rutile GeO2, nearest-neighbor Si_Ge–V_Ge pair, charge -3, spin 1/2, about C1 symmetry, nucleus: O with 1 Si at 1.80 Å and 2 Ge at 1.90 to 1.96 Å, 2.32 Å from the atom with the most spin by r²SCAN on HSE06 geometries (remark: in a test radical the isotropic part was over 25% off the all-electron value) → ¹⁷O isotropic hyperfine coupling constant -33.2 MHz, axial component of the ¹⁷O hyperfine tensor, (A∥ − A_iso)/2 -24.0 MHz
hydroxylated α-cristobalite SiO2(101) (single silanols, 4.9 OH/nm²), band of the bend of OH bonded to Si (mixed with the Si-O stretch of OH bonded to Si; 2 modes per cell) at the reacting site before the step O-HfBr3* + NH3 → O-HfBr2(NH2)* + HBr (earlier: HfBr4 binds at O-H and loses Br as HBr), 1.6 nm² surface cell by HSE06-D3(BJ) (remark: such values missed their lab check in r2SCAN+rVV10) → mean harmonic wavenumber weighted by IR intensity 899 cm⁻¹